DFT results

Task: estimate the r2SCAN result for PrCo3Ga2 [P6/mmm].
Answer: mean Pr Bader volume 19.3 Å³, mean Co Bader volume 14.2 Å³ and mean Ga Bader volume 15.6 Å³

Task: estimate the r2SCAN+rVV10 result for BaLaS2F [P4/nmm].
Answer: mean Ba Bader volume 24.5 Å³, mean La Bader volume 22.2 Å³, mean S Bader volume 33.9 Å³ and mean F Bader volume 14.2 Å³

Task: estimate the r2SCAN result for NiAuAl [I4mm].
Answer: mean Ni Bader volume 14.8 Å³, mean Au Bader volume 20.7 Å³ and mean Al Bader volume 5.7 Å³

Q: What does r2SCAN+rVV10 give for Sc4PI5 [C2/m]?
A: The mean Sc Bader volume is 12.3 Å³, the mean P Bader volume is 29.6 Å³ and the mean I Bader volume is 41.5 Å³.

Q: What does r2SCAN give for Sc4FeAl [C2/c]?
A: The mean Sc Bader volume is 15.2 Å³, the mean Fe Bader volume is 26.6 Å³ and the mean Al Bader volume is 39.8 Å³.

Task: estimate the r2SCAN result for Ti2GeO6 [P42/mnm].
Answer: mean Ti Bader volume 6.8 Å³, mean Ge Bader volume 6.0 Å³ and mean O Bader volume 11.8 Å³

Task: estimate the r2SCAN result for SrBi2IrO6 [P21/c].
Answer: mean Sr Bader volume 16.8 Å³, mean Bi Bader volume 19.9 Å³, mean Ir Bader volume 12.5 Å³ and mean O Bader volume 13.2 Å³

Task: estimate the r2SCAN+rVV10 result for Li2Tl3Br5 [Immm].
Answer: mean Li Bader volume 3.9 Å³, mean Tl Bader volume 29.6 Å³ and mean Br Bader volume 36.3 Å³